EAM (force field) gives tetragonal Zr2Ni (I4/mcm, tetragonal) ([100] axis strained uniaxially by +1.2%) a strain-induced change in total energy of 0.322 meV/atom and a uniaxial stress (+ tensile, − compressive) of 0.503 GPa.
MACE-MPA-0 (machine-learned potential) predicts that tetragonal ordered Sc0.75Al0.25N (I4/mmm, tetragonal) (ε_biax = +1% in the (001) plane, all other strains zero) has a strain-induced change in total energy of 3.241 meV/atom and a mean in-plane stress (negative in compression) of 4.671 GPa.
r2SCAN meta-GGA predicts that rhombohedral germanium telluride ((0001)-plane biaxial strain: +1%) has a strain-induced change in total energy of 1.522 meV/atom and a mean in-plane stress (negative in compression) of 0.926 GPa.
Stillinger-Weber (force field) gives zinc-blende ZnSe (F-43m) (+2% biaxial strain in the (001) plane) a strain-induced change in total energy of 5.378 meV/atom and a mean in-plane stress (negative in compression) of 1.927 GPa.
Vashishta (force field) predicts that zinc-blende InP (F-43m) (-2% uniaxial strain along [111]) has a strain-induced change in total energy of 2.960 meV/atom and a uniaxial stress (+ tensile, − compressive) of -1.842 GPa.
PBE+D3(BJ) predicts that cubic boron nitride (BN) (F-43m, cubic) ((001)-plane biaxial strain: -0.5%) has a strain-induced change in total energy of 0.904 meV/atom and a mean in-plane stress (negative in compression) of -4.548 GPa.
GGA-PBEsol gives half-Heusler titanium cobalt antimonide ((001)-plane biaxial strain: +2.4%) a strain-induced change in total energy of 17.29 meV/atom and a mean in-plane stress (negative in compression) of 6.978 GPa.
GGA-PBE gives zinc blende aluminum phosphide (F-43m, cubic) ((001)-plane biaxial strain: +2%) a strain-induced change in total energy of 6.285 meV/atom and a mean in-plane stress (negative in compression) of 2.397 GPa.
PBE+D3(BJ) predicts that MgO (Fm-3m) (+2% biaxial strain in the (111) plane) has a strain-induced change in total energy of 8.701 meV/atom and a mean in-plane stress (negative in compression) of 7.261 GPa.
PBE+D4 gives zinc blende beryllium telluride ((110)-plane biaxial strain: +3.6%) a strain-induced change in total energy of 23.56 meV/atom and a mean in-plane stress (negative in compression) of 4.574 GPa.
PET-OMAD-S (machine-learned potential) predicts that zinc blende ZnS (F-43m, cubic) (+6.75% shear, axes [001] and [110]) has a strain-induced change in total energy of 12.96 meV/atom and a σ_shear of 3.206 GPa.
r2SCAN meta-GGA predicts that cubic lithium antimonide ([111] axis strained uniaxially by +0.5%) has a strain-induced change in total energy of 0.073 meV/atom and a uniaxial stress (+ tensile, − compressive) of 0.564 GPa.